{"compound": "wurtzite gallium mononitride", "space_group": "P63mc", "system": "magnesium–manganese defect pair (MgGa–MnGa), charge -1, spin 2, about Cs symmetry, nucleus: Ga with 4 N at 1.95 to 1.96 Å, 3.17 Å from the atom with the most spin, mean of 2 alike", "method": "PBEsol on HSE06 geometries", "remark": "the isotropic part lacks core polarization", "A_iso(⁶⁹Ga) [MHz]": 12.4, "⁶⁹Ga anisotropic hyperfine parameter b (A∥ = a + 2b) [MHz]": 0.72}